tetragonal Rb2CoPdF6 [P4/mmm, No. 123] by r²SCAN+U => largest local moment 2.60 μB, J_s 0.00 T, energetic preference for ferromagnetism over the lowest-lying alternative ordering -203 meV per magnetic atom
NaPdPtZn3 [P6/mmm] by r²SCAN => shear modulus μ 40 GPa, modulus of elasticity 103 GPa